| Compound | Space group | Case | Method | Remark | Result |
|---|---|---|---|---|---|
| ordered Ba0.5Sr0.5NbO3 | I4/mmm | - | DFT-PBE | - | density of states within about 0.4 eV of the Fermi level 0.254 states/eV per atom |
| V2Zr | I4_1/amd | Hf_Zr defect, under +2.4% of biaxial strain in the (001) plane, 1 in 8 | AM05 | doubtful: it includes the strain energy of another functional's geometry | substitution energy -0.07 eV |
| ordered Sc0.75In0.25N | C2/m | - | DFT-PBEsol | - | shortest distance between two atoms 2.199 Å |
| (110) ClCsFRb surface | P4mm | 6.3 Å film | DFT (LDA) | - | electron affinity 1.27 eV |
| In2TeS2 | Cc | - | DFT-PBEsol | doubtful | static dielectric constant 13.3 |
| ordered In0.5Ga0.5AlO3 | R3 | neutral Ga_Al defect (site 2 of 2), 40-atom cell, from the pure elements | DFT-PBEsol | - | formation energy 2.77 eV |
| Hg3SeTe2 | P3m1 | - | PET-OMAD-S (machine-learned potential) | - | volume 32.7 Å³ per atom |
| (110) ordered Hf0.5Ti0.5N surface | P4/mmm | 4.4 Å film | DFT-PBEsol | - | work function 2.69 eV |